Calculated properties

We ran r2SCAN on orthorhombic Ti2ZrN3 in Immm, no. 71 (remark: doubtful: it includes the strain energy of another functional's geometry) and found that its ΔE_mix vs. Fm-3m ZrN and Fm-3m TiN is 53.07 meV per atom.